Calculated properties

| Compound | Case | Functional | Remark | Result |
|---|---|---|---|---|
| 4H-CSi | fluorine-chlorine pair ($\mathrm{F_{i}}$–$\mathrm{Cl_{C}}$), hexagonal C site, spin moment 1 μB in charge state +1 and 0 μB in charge state 0 | DD-r2SCAN | other motions may carry the capture; such barriers missed their lab check, and real ones can be far lower | Marcus barrier for electron capture in charge state +1 0.10 eV |
| (001)-oriented anatase-phase TiO$_2$ with HF adsorbed on its previously bare surface at an areal density of 3.1 nm⁻² | removal of one surface atom as TiF4(g), 1.28 nm² slab cell | RPBE//r2SCAN+rVV10 | not checked against measurements; a rebuilt layer, which a real surface needn't reach; an upper bound; the starting surface has a lower form | E$_{rem}$, lowest value among the sites found, any ligands sourced from the surface 4.07 eV |